Calculated properties

formula, symmetry, case, method, remark, formation energy E_f [eV]
C5 Ta4 Zr1, "R-3m, No. 166", "neutral C vacancy (VC) (site 3 of 3), relative to the pure elements, supercell of 40 atoms", SevenNet-0 (machine-learned potential), -, 0.75
Hf3 Ni2 Si3, "Cmcm, No. 63", "neutral Hf vacancy (VHf) (16-fold site), relative to the pure elements, supercell of 48 atoms", DFT (LDA), -, 4.14
B1 Ga1 S2, "P-6m2, No. 187", "neutral Ga vacancy (VGa), relative to the pure elements, supercell of 32 atoms", MS2, doubtful: it includes the strain energy of another functional's geometry, 3.59
PtPd2NiSi4, Pm, "neutral Pt vacancy (site 1 of 2), 32-atom cell, from the pure elements", vdW-DF2, doubtful: it includes the strain energy of another functional's geometry, 0.63
In1 O3 Sc1, "P63/mmc, No. 194", "neutral In-on-Sc antisite (InSc), relative to the pure elements, supercell of 30 atoms", MACE-MPA-0 (machine-learned potential), -, 5.04
As2 Ga1 In2 N1, "P3m1, No. 156", "neutral In-on-Ga antisite (InGa), relative to the pure elements, supercell of 24 atoms", PET-MAD-S 1.6 (machine-learned potential), -, 0.70
rock-salt InN, -, "neutral C in an interstitial position (C_{i}), 32-atom host supercell, N-rich regime", DFT (LDA), doubtful: it includes the strain energy of another functional's geometry, 3.87
Al1 Au1 Fe1 Mn1, "F-43m, No. 216", "neutral Mn vacancy (VMn), relative to the pure elements, supercell of 32 atoms", DFT (PBEsol), -, 0.88